{"formula": "OsAs4", "sg": "P21/c, No. 14", "xc": "r2SCAN+rVV10", "magnetic moment per atom [Bohr magnetons per atom]": 0.00}
{"formula": "NbON", "sg": "Pbca, No. 61", "xc": "r2SCAN+rVV10", "magnetic moment per atom [Bohr magnetons per atom]": 0.00}